According to r2SCAN+rVV10, polar Pca2₁ HfO2 with cation-site fractions of 9.38% Al and 9.38% V (zero external stress, one Hf26Al3V3O64 SQS supercell, one domain, index 1 for the long axis and 3 for the polar axis, pointing along P relative to fluorite) (remark: not checked against measurements) has a piezoelectric constant e31 of -4.43 C/m², a piezoelectric constant e32 of -2.79 C/m², a piezoelectric constant e15 of -1.40 C/m² and a piezoelectric constant e24 of 0.72 C/m².